Calculated properties

HSE gives wurtzite AlN:Mg,Hf (12.5 cation% Mg, 12.5 cation% Hf, substituted only in every second basal plane) (fully relaxed Al₃₆Mg₆Hf₆N₄₈ supercell) (remark: not checked against measurements) a lattice constant a of 3.198 angstrom and a c of 5.054 angstrom.
RPBE//rev-vdW-DF2 predicts that F transfer from adsorbed SiCl₂F to the Ni/Si-terminated NiSi(010) surface (unit cell with b < a < c) to give SiCl₂* and F* (remark: not checked against measurements) has a reaction energy at infinite separation of the adsorbed species of -0.60 eV.
ωB97M-V/C-PCM//B3LYP-D4 predicts that the aqueous reaction H2O2 + H10Si5 (SMILES [SiH2]1[SiH2][SiH2][SiH2][SiH2]1) → H2O + H10OSi5 (SMILES O1[SiH2][SiH2][SiH2][SiH2][SiH2]1) (undissociated solutes at 1 mol L⁻¹ in pure water, no explicit solvent molecules) (remark: checked against only a few measurements) has a Gibbs free energy of reaction at 25 °C of -489.5 kJ mol⁻¹.
ωB97M-V//r2SCAN+rVV10 predicts that the reaction Cd(hfac)2* → Cd vacancy + Cd(hfac)2(g) at a top Cd atom (originally bonded to 7 F) on (111) facet of CdF₂ (lateral cell area of 1.50 nm²) (remark: not checked against measurements) has an energy to desorb the etch product of 3.95 eV.
r²SCAN gives wurtzite AlN with In on 16.7% of the cation sites ((0001) film at +3% biaxial strain, one quasi-random Al40In8N48 cell, uniform polarization reversal through the layered hexagonal structure) (remark: not checked against measurements) a ΔEsw (switching barrier) of 309.0 meV per formula unit, an energy difference between the reversed and initial states at fixed dopant positions of 0.1 meV per formula unit and a Ps along c (ΔP/2) of 116.9 μC/cm2.
B2GP-PLYP-D3(BJ)//ωB97X-D3(BJ) gives the gas-phase ion-pair formation e⁻ + Ti(NH2)2(NMe2) → Ti(NH2)2⁺ + NMe2⁻ + e⁻ (remark: not checked against measurements) a thermodynamic threshold energy at 0 K of 9.55 eV.
PBE0-D3(BJ)//ωB97X-D3(BJ) gives CF₃O⁻ formation through loss of neutral CHF₂ in DEA to gaseous CF₃OCHF₂ (parent molecule: difluoromethyl trifluoromethyl ether) (remark: not checked against measurements) a thermodynamic threshold energy at 0 K of -0.01 eV.
PBEsol ΔSCF on r2SCAN+rVV10 geometries gives a Cl atom (bonded to 3 Mo of the surface) of reacted TaCl5 (split into Cl4Ta (on Mo and O) and Cl (on Mo)) on Mo(110) with half a monolayer of O adsorbed at three-fold hollows in a (2×1) pattern (adsorbed at an areal density of 0.89/nm²) (remark: its lab check passed, but had no case like this; other products may be lower) a Cl 2p3/2 BE (vs. EF, one-point calibration to experiment) of 199.01 eV.
rev-vdW-DF2 gives the dissociation of adsorbed Ru(CH₃C(O)CHC(CH₂)O)(acac) into Ru(acac)* and CH₃C(O)CHC(CH₂)O* on Ru(101̄1) (acac: acetylacetonate) (remark: this method missed its lab check) a forward activation barrier from the adsorbed reactant of 1.49 eV.
transition-state theory on rev-vdW-DF2//r2SCAN+rVV10 predicts that the reaction [CHO2]* + Ru(EtCp)2 → EtCp* + [CHO2]Ru(EtCp)* (Ru(EtCp)2 = bis(ethylcyclopentadienyl)ruthenium) at a full inhibitor layer of HCOOH (bound by HCOOH → CHO2* + ½ H2; 5.6 per nm²) on bare TiN(100) surface (1.78 nm² periodic slab, gas held at 10 Pa) (remark: not checked against measurements; from a constrained structure, not a true saddle; the final products' energy is unknown; with estimated vibrations) has a log10 of the site-normalised net rate (s⁻¹) at 150 °C, parallel reactions not considered of -38.8, a log10 of the site-normalised net rate (s⁻¹) at 250 °C, parallel reactions not considered of -31.6 and a log10 of the site-normalised net rate (s⁻¹) at 350 °C, parallel reactions not considered of -26.6.
transition-state theory on r2SCAN+rVV10 predicts that the reaction aniline → NHPh* + H* (by N-H scission) on hydroxyl-covered (1̄11) face of monoclinic-phase HfO₂ with 2.3 singly coordinated and 2.3 bridging OH species per nm² (1.31 nm² periodic slab, gas held at 10 Pa) (remark: this method missed its lab check on sticking probabilities; the adsorbed and transition states count from slightly different forms of the surface; the reference surface relaxed to a lower form; the surface rearranged as it relaxed; with estimated vibrations) has a log10(A / s⁻¹) for the reaction from the adsorbed state at 250 °C of 13.8 and a log10 of the rate constant from the adsorbed state in s⁻¹ at 250 °C of 4.9.
r2SCAN ΔSCF on r2SCAN+rVV10 geometries gives an F atom (in a molecule with no bond to the surface; bonded to Cl; 2.0 Å above the adsorbate-free surface's top heavy atom) of intact adsorbed ClF3 on bare a-InGaZnO₄ surface (adsorbed at an areal density of 0.86/nm²) (remark: not checked against measurements; one small patch, and a learned potential made the glass; partly dissociated, with a bond stretched by over 18%; at best metastable, as a reacted form is lower) an initial-state part of the F 1s shift (relative to F bonded to Cl in gaseous ClF3, 1.61 Å from its heavy neighbour) of -1.46 eV.
PBEsol (partly with r2SCAN force constants) + T-matrix and Boltzmann transport predicts that C replacing B in cubic BAs (defects of charge +1 at 1 × 10²⁰ cm⁻³, no scattering by free electrons or holes) (remark: the same calculation in r2SCAN missed its lab check on dopants that give free carriers) has a phonon thermal conductivity kph at room temperature for a Casimir length of 20 nm of 23.6 W/m-K, a phonon thermal conductivity kph at room temperature for a Casimir length of 100 nm of 96.8 W/m-K and a phonon thermal conductivity kph at room temperature for a Casimir length of 1000 nm of 384 W/m-K.
r²SCAN gives interstitial Mo in diamond cubic Si (space group Fd-3m) (in its lowest form at each charge) a P_min (q = +1, EF at VBM), lowest principal value of the elastic dipole tensor Pij (P > 0 for expansion) of 2.8 eV, an intermediate principal component of the defect elastic dipole in charge state +1, Fermi energy at the valence-band maximum, positive for a defect that expands the host of 3.1 eV and a largest principal value of the elastic dipole tensor in charge state +1 with the Fermi level at the VBM (positive for lattice expansion) of 3.1 eV.
r2SCAN with semicore states gives an O atom (bonded to 4 In at 2.11 to 2.30 Å) (the higher in coupling of 2 such) in amorphous In-Ga-Zn oxide (In:Ga:Zn = 10:1:1) (defect-free, quenched sample 3) (remark: such values missed their lab check; a learned potential made the glass) a ¹⁷O quadrupolar coupling constant C_Q of 2.21 MHz.
r2SCAN+rVV10 gives the reaction [C2H3O2]* + Hf(OiPr)4 → OiPr* + [C2H3O2]Hf(OiPr)3 (Hf(OiPr)4 = tetraisopropoxohafnium) at a full inhibitor layer of acetic acid (bound by AcOH + OH* → C2H3O2* + H2O; 3.4 per nm²), less one molecule per cell, on OH-terminated amorphous SiO₂ (4.1 OH nm⁻²) (lateral cell area: 1.45 nm²) (remark: an unconfirmed saddle; one patch of a glass that a learned potential made; the slab has a lower form) a partial charge of the reacting Si atom at the transition state from Bader analysis of 3.31 e and a partial charge of the reacting Hf atom at the transition state from Bader analysis of 2.68 e.